A Zn atom (bonded to 4 O; 3.87 Å from the defect) at an O vacancy (charge +2; the missing O was bonded to 1 In, 1 Ga and 2 Zn; nearest metals Zn at 2.1 Å, In at 2.2 Å, Zn at 2.3 Å, Ga at 2.6 Å and Ga at 3.6 Å) in amorphous InGaZnO4 (cooled at 3 K/ps) was studied in LAK on r²SCAN geometries (remark: such values missed their lab check; a learned potential made the glass; includes a lasting rearrangement of the glass), where its zinc-67 quadrupolar coupling C_Q equals -20.4 MHz. A Zn atom (bonded to 4 O; 3.52 Å from the defect) at an O vacancy holding one H (charge -1; as H on metal; the missing O was bonded to 1 Ga and 3 Zn; nearest metals Zn at 1.4 Å, Zn at 1.9 Å, Zn at 2.0 Å, Ga at 2.3 Å and Zn at 3.3 Å) in a-GaZnO (Ga:Zn = 1:5) was studied in r2SCAN (remark: such values missed their lab check; a learned potential made the glass; it may ionize in a larger cell; metals trap two of the electrons, and in HSE06 such forms are almost never as stable as charge +1), where its zinc-67 quadrupolar coupling C_Q equals 11.9 MHz and its quadrupole asymmetry parameter η equals 0.74. A Zn atom (bonded to 4 O; 3.85 Å from the defect) at interstitial H (charge -1; as H on metal; nearest metals Zn at 1.7 Å, Zn at 1.9 Å, In at 2.2 Å, Zn at 2.7 Å and Ga at 3.5 Å) in amorphous oxide with a metal composition of In:Ga:Zn = 1:1:2 was studied in r2SCAN (remark: such values missed their lab check; a learned potential made the glass; usually not the lowest form at this charge; the sign means little, as η is near 1), where its zinc-67 quadrupolar coupling C_Q equals 29.0 MHz and its quadrupole asymmetry parameter η equals 1. A Zn atom (bonded to 3 O; to 4 O without the defect; 2.40 Å from the defect) at interstitial H (charge -1; as a hydroxyl; nearest metals Zn at 2.4 Å, Zn at 2.5 Å, Zn at 2.5 Å, Zn at 2.6 Å and Zn at 2.7 Å) in amorphous In-Zn oxide (In:Zn = 1:5) was studied in LAK on r²SCAN geometries (remark: such values missed their lab check; a learned potential made the glass; metals trap two of the electrons, and in HSE06 such forms are almost never as stable as charge +1; includes a lasting rearrangement of the glass), where its zinc-67 quadrupolar coupling C_Q equals 9.7 MHz. Within r²SCAN with semicore states, a Zn atom (bonded to 4 O at 1.90 to 2.17 Å) in amorphous oxide with a metal composition of In:Ga:Zn = 1:3:2 (quenched structure 3, no defects) (remark: such values missed their lab check; a learned potential made the glass; the sign means little, as η is near 1) is found to have a zinc-67 quadrupolar coupling C_Q of -24.5 MHz. A Zn atom (bonded to 4 O at 1.97 to 2.07 Å) in a-InZnO (In:Zn = 2:1) (quenched structure 2, no defects) was studied in r2SCAN (remark: such values missed their lab check; a learned potential made the glass), where its zinc-67 quadrupolar coupling C_Q equals -17.6 MHz and its quadrupole asymmetry parameter η equals 0.12. Within r2SCAN, a Zn atom (bonded to 5 O; to 4 O without the defect; 3.03 Å from the defect) at interstitial H (charge -1; as H on metal; nearest metals Zn at 1.6 Å, Zn at 1.9 Å, In at 2.9 Å, Zn at 3.0 Å and Zn at 3.0 Å) in a-InZnO (In:Zn = 1:3) (remark: such values missed their lab check; a learned potential made the glass; usually not the lowest form at this charge) is found to have a zinc-67 quadrupolar coupling C_Q of -18.4 MHz and a quadrupole asymmetry parameter η of 0.85. Within HSE06 on r²SCAN geometries, a Zn atom (bonded to 4 O at 1.90 to 2.02 Å) in amorphous In-Ga-Zn oxide (In:Ga:Zn = 4:2:3) (defect-free, quenched sample 5) (remark: such values missed their lab check; a learned potential made the glass) is found to have a zinc-67 quadrupolar coupling C_Q of -15.8 MHz. A Zn atom (bonded to 4 O at 1.92 to 2.06 Å) in amorphous In-Ga-Zn oxide (In:Ga:Zn = 5:1:6) (defect-free, quenched sample 3) was studied in r2SCAN (remark: such values missed their lab check; a learned potential made the glass), where its zinc-67 quadrupolar coupling C_Q equals 23.9 MHz and its quadrupole asymmetry parameter η equals 0.30. A Zn atom (bonded to 4 O; 3.49 Å from the defect) at an O vacancy holding one H (charge -1; as H on metal; the missing O was bonded to 1 In, 1 Ga and 1 Zn; nearest metals In at 2.0 Å, Zn at 2.1 Å, Ga at 2.6 Å, Ga at 3.2 Å and Zn at 3.5 Å) in amorphous In-Ga-Zn oxide (In:Ga:Zn = 1:2:1) was studied in HSE06 on r²SCAN geometries (remark: such values missed their lab check; a learned potential made the glass; metals trap two of the electrons, and in HSE06 such forms are almost never as stable as charge +1; includes a lasting rearrangement of the glass), where its zinc-67 quadrupolar coupling C_Q equals 18.2 MHz. Within LAK on r²SCAN geometries, a Zn atom (bonded to 4 O; to 5 O without the defect; 2.38 Å from the defect) at an O vacancy holding two H (charge +2; as one H on metal and a hydroxyl; the missing O was bonded to 1 Ga and 3 Zn; nearest metals Ga at 1.7 Å, Zn at 2.0 Å, Zn at 2.1 Å, Zn at 2.4 Å and Ga at 3.3 Å) in amorphous oxide with a metal composition of In:Ga:Zn = 1:3:6 (remark: such values missed their lab check; a learned potential made the glass; includes a lasting rearrangement of the glass) is found to have a zinc-67 quadrupolar coupling C_Q of -15.2 MHz. A Zn atom (bonded to 4 O; 3.62 Å from the defect) at an O vacancy holding two H (charge 0; as two H on metals; the missing O was bonded to 3 In and 1 Ga; nearest metals Ga at 1.9 Å, In at 2.3 Å, In at 2.6 Å, In at 2.6 Å and Ga at 3.3 Å) in amorphous In-Ga-Zn oxide (In:Ga:Zn = 2:1:2) was studied in r2SCAN (remark: such values missed their lab check; a learned potential made the glass), where its zinc-67 quadrupolar coupling C_Q equals -27.1 MHz and its quadrupole asymmetry parameter η equals 0.83. A Zn atom (bonded to 4 O; 3.50 Å from the defect) at an O vacancy (charge +2; the missing O was bonded to 2 In, 1 Ga and 1 Zn; nearest metals Zn at 2.2 Å, Ga at 2.4 Å, In at 2.4 Å, In at 2.6 Å and Zn at 3.5 Å) in amorphous oxide with a metal composition of In:Ga:Zn = 2:1:1 was studied in r2SCAN (remark: such values missed their lab check; a learned potential made the glass), where its zinc-67 quadrupolar coupling C_Q equals 19.9 MHz and its quadrupole asymmetry parameter η equals 0.37. A Zn atom (bonded to 4 O; 2.49 Å from the defect) at an O vacancy holding two H (charge +2; as one H on metal and a hydroxyl; the missing O was bonded to 1 Ga and 2 Zn; nearest metals Ga at 1.8 Å, Zn at 1.9 Å, Zn at 2.9 Å, Ga at 3.3 Å and Zn at 3.4 Å) in amorphous oxide with a metal composition of In:Ga:Zn = 1:1:4 was studied in LAK on r²SCAN geometries (remark: such values missed their lab check; a learned potential made the glass; the sign means little, as η is near 1), where its zinc-67 quadrupolar coupling C_Q equals -12.5 MHz. A Zn atom (bonded to 4 O; 3.42 Å from the defect) at an O vacancy (charge 0; the missing O was bonded to 2 In, 1 Ga and 1 Zn; nearest metals Ga at 1.7 Å, In at 2.1 Å, In at 2.4 Å, Zn at 2.7 Å and Zn at 2.9 Å) in amorphous In-Ga-Zn oxide (In:Ga:Zn = 2:1:3) was studied in HSE06 on r²SCAN geometries (remark: such values missed their lab check; a learned potential made the glass; it may ionize in a larger cell), where its zinc-67 quadrupolar coupling C_Q equals -13.0 MHz. Within HSE06 on r²SCAN geometries, a Zn atom (neighbours O at 1.98, 1.99 and 2.01 Å; H at 1.61 Å; nearest metal In at 2.77 Å; 1.61 Å from the defect) at interstitial H (charge -1; as H on metal; nearest metals Zn at 1.6 Å, In at 1.8 Å, In at 3.0 Å, Ga at 3.2 Å and In at 3.2 Å) in amorphous oxide with a metal composition of In:Ga:Zn = 4:1:1 (remark: such values missed their lab check; a learned potential made the glass; usually not the lowest form at this charge) is found to have a zinc-67 quadrupolar coupling C_Q of 20.2 MHz and a quadrupole asymmetry parameter η of 0.36. A Zn atom (neighbours O at 1.91, 1.92, 2.01 and 2.04 Å; nearest metal Zn at 2.73 Å; 3.79 Å from the defect) at interstitial H (charge +1; as a hydroxyl; nearest metals Ga at 2.4 Å, Ga at 2.5 Å, Zn at 2.8 Å, Zn at 2.9 Å and Zn at 3.3 Å) in a-GaZnO (Ga:Zn = 2:1) was studied in HSE06 on r²SCAN geometries (remark: such values missed their lab check; a learned potential made the glass; includes a lasting rearrangement of the glass), where its zinc-67 quadrupolar coupling C_Q equals 32.8 MHz and its quadrupole asymmetry parameter η equals 0.28. A Zn atom (bonded to 4 O; 3.35 Å from the defect) at an O vacancy holding two H (charge +2; as one H on metal and a hydroxyl; the missing O was bonded to 1 In and 2 Ga; nearest metals Ga at 2.0 Å, In at 2.0 Å, Ga at 2.5 Å, Zn at 3.5 Å and Ga at 3.5 Å) in amorphous oxide with a metal composition of In:Ga:Zn = 2:3:1 was studied in HSE06 on r²SCAN geometries (remark: such values missed their lab check; a learned potential made the glass), where its zinc-67 quadrupolar coupling C_Q equals -22.0 MHz. A Zn atom (bonded to 5 O; 2.83 Å from the defect) at interstitial H (charge -1; as H on metal; nearest metals Zn at 1.7 Å, Zn at 1.9 Å, Zn at 2.3 Å, Zn at 2.8 Å and Zn at 3.0 Å) in amorphous Ga-Zn oxide (Ga:Zn = 1:1) was studied in LAK on r²SCAN geometries (remark: such values missed their lab check; a learned potential made the glass; usually not the lowest form at this charge; includes a lasting rearrangement of the glass), where its zinc-67 quadrupolar coupling C_Q equals 13.6 MHz. A Zn atom (bonded to 4 O at 1.87 to 2.05 Å) in amorphous Ga-Zn oxide (Ga:Zn = 1:2) (defect-free, quenched sample 1) was studied in LAK on r²SCAN geometries (remark: such values missed their lab check; a learned potential made the glass), where its zinc-67 quadrupolar coupling C_Q equals -22.8 MHz. A Zn atom (bonded to 3 O at 1.88 to 1.98 Å) in amorphous oxide with a metal composition of In:Ga:Zn = 2:2:1 (quenched structure 3, no defects) was studied in LAK on r²SCAN geometries (remark: such values missed their lab check; a learned potential made the glass), where its zinc-67 quadrupolar coupling C_Q equals 47.6 MHz. A Zn atom (neighbours O at 1.93, 2.00 and 2.02 Å; H at 1.69 Å; nearest metal Zn at 3.06 Å; 1.69 Å from the defect) at an O vacancy holding one H (charge +1; as H on metal; the missing O was bonded to 3 In and 1 Zn; nearest metals Zn at 2.1 Å, In at 2.1 Å, In at 2.6 Å, In at 3.1 Å and In at 3.2 Å) in a-InZnO (In:Zn = 1:2) was studied in r2SCAN (remark: such values missed their lab check; a learned potential made the glass), where its zinc-67 quadrupolar coupling C_Q equals 19.0 MHz and its quadrupole asymmetry parameter η equals 0.57.